Calculated properties

| Compound | Symmetry | Theory | Remark | Magnetic moment [μB per atom] |
|---|---|---|---|---|
| PmMg15Pb8 | F-43m | r2SCAN | 4f moments left out | 0.00 |
| ScPd2Ga | Fm-3m, No. 225 | r2SCAN | - | 0.00 |
| SrCaSi2N4 | P-1, No. 2 | r2SCAN | - | 0.00 |
| beta-trilithium vanadate | - | r2SCAN+D3 | - | 0.00 |
| HB3O5 | Cmc21 | PBE | - | 0.00 |
| Cs2BaSrBi2 | P4/nmm, No. 129 | r2SCAN+rVV10 | - | 0.00 |
| FeGa2Se4 | I-4, No. 82 | r2SCAN | - | 0.00 |
| Rb3Lu3Te2S4 | R-3m, No. 166 | r2SCAN+rVV10 | - | 0.00 |